DFT results

Q: What does PET-OMAD-S (machine-learned potential) give for rhombohedral Sr-Zn-Ga compound SrZn₂Ga (space group R3̄m, no. 166) (remark: without LO-TO splitting)?
A: The highest-frequency Γ mode without LO–TO splitting is 201 1/cm.

Q: What does DFT (PBEsol) give for cubic Mn-Fe-Al compound MnFe₂Al (space group Fm3̄m, no. 225) (remark: not the ground state)?
A: The DOS within ~0.2 eV of E_F is 0.505 states/eV per atom, the Fermi-surface average of v_F is 1.124 10⁵ m/s, the spin polarization near E_F is 78.82 % and the maximum site-projected spin moment is 2.191 μB.

Task: estimate the hybrid DFT (HSE06) result for tetragonal Li2 Mg1 Si1 Te4 (space group I4̄2m, no. 121).
Answer: density ρ 3.965 g/cm^3, mean distance to the closest neighbouring atom 2.610 Å, unit-cell edge length a 6.194 Å, lattice parameter c 12.59 Å and ⟨d⟩ from the Li site to its 4 NNs 2.726 Å

Task: estimate the MACE-MPA-0+D3(BJ) (machine-learned potential) result for monoclinic Al1 B1 Bi2 Ca2 O8 (space group Cm, no. 8).
Answer: V/N 14 Å3/atom

Q: What does HSE06+D3(BJ) give for monoclinic Hf1 S3 Te3 Zr2 (space group Cm, no. 8)?
A: The DOS within ~0.2 eV of E_F is 0.125 states/eV per atom.

Task: estimate the DFT (PBEsol) result for rhombohedral S1 Se2 Sn5 Te2 (space group R3m, no. 160) (remark: without LO-TO splitting).
Answer: highest-frequency Γ mode without LO–TO splitting 192 1/cm

Task: estimate the r2SCAN+D4 result for In5N4P (space group R3m) (-0.75% uniaxial strain along [0001]).
Answer: V/N 17 Å3/atom

Q: What does DFT (PBEsol) give for Pb3SnS4 (space group P4/mmm)?
A: The formation enthalpy is -0.5 eV atom⁻¹.

Q: What does r2SCAN-L give for cubic Zr₃CdC (zirconium cadmium carbide) (space group Pm3̄m, no. 221) (lattice parameters set to Zr₃InC values)?
A: The DOS within ~0.2 eV of E_F is 0.548 states/eV per atom.

Task: estimate the PBEsol+D3(BJ) result for Sr2Sn2AsP (space group Pm).
Answer: theoretical band-gap energy 0.0 eV

Task: estimate the DFT (PBEsol) result for tetragonal La₂IrGaSb (lanthanum iridium gallium antimonide) (space group P4/mmm, no. 123).
Answer: theoretical band-gap energy 0.0 eV

Q: What does DFT (r2SCAN) give for orthorhombic Ag2 As1 O8 P1 Sr2 (space group Amm2, no. 38)?
A: The static dielectric constant ε_0 is 10.